First-principles data

Within GGA-PBEsol, the step along [1-10] on the (110) surface of nickel monoaluminide in Pm3̄m (single-height step on vicinal (2 2 1̄) with 5.7 Å wide terraces, no reconstruction, PBEsol lowest-energy edge at midpoint chemical potentials, minimum coordination number 7 at Al, 0.5 extra Al atoms per repeat unit with respect to the bulk and terraces) is found to have a drop in ledge energy per repeat length on geometry optimization of 20 meV, a total coordination deficit per step period relative to the terraces (r_cut = 2.98 Å) of 4, a periodicity L along the step direction of 4.05 Å and a step height of 2.02 Å.

The step along [0001] on the (10-10) surface of Ru in P63/mmc (unreconstructed, terrace ending in a close pair of planes, one layer high, from the vicinal (6-1-50) surface with terraces 14.8 Å wide, lowest-energy edge termination in PBEsol, whose least coordinated atom is Ru with 7 neighbours) was studied in GGA-PBEsol, where its drop in ledge energy per repeat length on geometry optimization equals 70 meV, its total coordination deficit per step period relative to the terraces (r_cut = 3.15 Å) equals 3, its periodicity L along the step direction equals 4.24 Å and its step height equals 2.33 Å.